Simulation summary

InCuNa2F8 (P-1) | r2SCAN shifted to the HSE06 gap | onset of direct absorption at 1 per μm 3.15 eV | calculated onset above band gap 0.06 eV | onset of direct absorption at 10 per μm 3.44 eV | direct absorption at 589 nm 0.00 per μm | efficiency of an ideal solar cell 0.5 μm thick by direct absorption 3.0 %
NpGaPbO5 (C2/c) | r²SCAN | magnetisation 0.19 T